{"formula": "carbon-bridged OSG (SiCOH) with bridging CH2:O = 1:3 (model Si32C16O48H32)", "case": "reaction Si-O + HCl → Si-Cl + H-O of one molecule with one Si-O bond, at one 1.62 Å bond picked as typical, with the attacked Si bonded to 3 O and 1 C, and the leaving O to 2 Si at an angle of 142° to the bond, before the molecule comes", "xc": "r2SCAN+rVV10", "remark": "the glass is a bond-switching model", "q_Bader(attacked Si) [e]": 3.17, "AIM charge on the departing oxygen atom [e]": -1.64}
{"formula": "GaCl3(ads) on a-InGaZnO4, OH site density 6.9 /nm²", "case": "coverage 0.86 per nm², intact", "xc": "r2SCAN+rVV10", "remark": "one small patch, and a learned potential made the glass; the surface is metastable, as it has a lower form; at best metastable, as a reacted form is lower in r2SCAN+rVV10", "slab deformation energy [eV]": 0.41, "adsorbate contribution to the deformation energy [eV]": 0.50, "adsorbate-surface interaction energy E_int at the adsorbed geometry [eV]": -3.13, "non-local dispersion part of the adsorption energy [eV]": -0.34, "change in zero-point vibrational energy on adsorption [eV]": 0.02, "highest normal-mode wavenumber of the adsorbate in the harmonic approximation [1/cm]": 419}
{"formula": "chd adsorbed on Si-terminated C54-TiSi2(111)", "case": "chd: 1,3-cyclohexadiene", "xc": "optB88-vdW//rev-vdW-DF2", "remark": "the same calculation in rev-vdW-DF2 missed its lab check on binding energies", "ΔG_ads (harmonic approximation, 200 °C, 10 Pa) [eV]": 0.54, "ΔG_ads (harmonic approximation, 300 °C, 10 Pa) [eV]": 0.82, "ΔG_ads (harmonic approximation, 400 °C, 10 Pa) [eV]": 1.11}
{"formula": "aqueous half-reaction [VO2Cl2]⁻ + H2O + e⁻ ⇌ [VOCl2(OH)2]²⁻", "xc": "PBE0-D3(BJ)/SMD//B3LYP-D4 with 12 explicit outer waters", "remark": "the method's mean absolute error on like measurements is 0.19 V", "standard half-cell reduction potential versus SHE [V]": 0.56}
{"formula": "reaction Ru(EtCp)2* → Ru(cyclo[C(CHCH3)CHCHCHCH])(EtCp)* + H* on Ru/Si-terminated CsCl-type RuSi(110)", "xc": "rev-vdW-DF2", "stretched C-H bond length in the TS geometry (bond breaking) [Å]": 1.72, "ν‡ (magnitude of the imaginary frequency, fixed slab) [1/cm]": 581, "net adsorbate charge at the transition state from Bader analysis [e]": -0.09, "change in forward activation energy on including zero-point energy [eV]": -0.15}
{"formula": "Si(100)-2×1 surface saturated with H–Si–Si–NH2 dimers, all oriented the same way within a row", "case": "Cl atom (bonded to Si of the surface) of reacted ClF3 (split into Cl (on Si) and 3 × F (on Si)), coverage 0.85 per nm²", "xc": "r2SCAN+rVV10", "remark": "other products may be lower", "adsorbate–substrate bond distance d(Cl–Si) [Å]": 2.06, "height relative to the topmost heavy atom of the surface before adsorption [Å]": 0.9}
{"formula": "4H-carborundum", "sg": "P63mc, No. 186", "case": "chromium substitutional on carbon, on the 2a site with 4 Si neighbours at a mean 1.89 Å", "xc": "DD-RSH-CAM", "shortest Cr–Si bond length, q = 0 [Å]": 2.17, "Cr off-site displacement, q = 0 [Å]": 1.13, "shortest Cr–Si bond length, q = -1 [Å]": 2.11, "Cr off-site displacement, q = -1 [Å]": 1.11}
{"formula": "diamond-cubic germanium", "case": "interstitial hydrogen atom, charge -1, no free-carrier scattering, 1e20 defects/cm³", "xc": "HSE06 (partly with r2SCAN force constants) + T-matrix and Boltzmann transport", "remark": "the same calculation in r2SCAN missed its lab check on dopants that give free carriers; from a small supercell, whose images affect the defect strongly", "lattice thermal conductivity (LTC) at T = 200 K [W m⁻¹ K⁻¹]": 68.9, "lattice thermal conductivity (LTC) at T = 400 K [W m⁻¹ K⁻¹]": 36.7, "lattice thermal conductivity (LTC) at T = 600 K [W m⁻¹ K⁻¹]": 25.1}
{"formula": "orthorhombic Ba3Hg10In", "sg": "Immm, No. 71", "case": "r2SCAN structure, axes a < b < c", "xc": "LAK + Boltzmann transport with a constant relaxation time", "remark": "the same calculation in r2SCAN missed its lab check on Hall coefficients for a constant mean free path; a component's sign depends on the scattering that is assumed", "ordinary RH (B ∥ a, B → 0, 295 K) [×10⁻¹⁰ m³/C]": 1.83, "ordinary RH at 295 K (H ∥ b, low-field limit, negative if electron-like) [×10⁻¹⁰ m³/C]": -2.35, "normal Hall coefficient at 295 K in a weak magnetic field parallel to c (negative for n-type conduction) [×10⁻¹⁰ m³/C]": -9.55, "directional mean of the ordinary Hall coefficient for ωcτ ≪ 1 at 295 K (RH < 0 for electrons) [×10⁻¹⁰ m³/C]": -3.35}
{"formula": "gas-phase dissociative electron attachment e⁻ + ZnCl(StBu) → ZnCl + StBu⁻", "xc": "ωB97M-V//ωB97X-D3(BJ)", "remark": "not checked against measurements", "thermochemical threshold at 0 K [eV]": 1.37}
{"formula": "amorphous InZnO_x (In/Zn = 1/5)", "case": "In atom (neighbours O at 2.08, 2.09, 2.13, 2.14 and 2.18 Å; nearest metal Zn at 2.85 Å; 5.18 Å from the defect) at an O vacancy holding one H (charge 0; as H on metal; the missing O was bonded to 2 In and 1 Zn; nearest metals In at 2.3 Å, Zn at 2.5 Å, Zn at 2.6 Å, In at 2.7 Å and In at 2.8 Å)", "xc": "LAK on r2SCAN geometries", "remark": "not checked against measurements; a learned potential made the glass; the structure isn't a minimum in HSE06; the isotropic part lacks core polarization; this form is never the stable one in HSE06", "isotropic part of the ¹¹⁵In hyperfine tensor [MHz]": 71.7, "¹¹⁵In hyperfine coupling tensor principal component (smallest in magnitude) [MHz]": 67.2, "second-strongest principal hyperfine coupling to the indium-115 nucleus [MHz]": 67.7, "largest-magnitude principal value of the ¹¹⁵In hyperfine tensor [MHz]": 80.2}
{"formula": "Si_W point defect in suspended monolayer WSi2N4", "xc": "rev-vdW-DF2", "remark": "not checked against measurements", "formation energy when neutral (from diamond-structure Si and bcc W) [eV]": 4.47}